Calculated properties

formula  case  method  QTAIM charge of the Re atom with the defect in the +1 charge state [e]  QTAIM charge of the Re atom with the defect in the 0 charge state [e]
cubic BP  Re-on-B substitution (Re_B)  DFT (r2SCAN)  0.40  0.26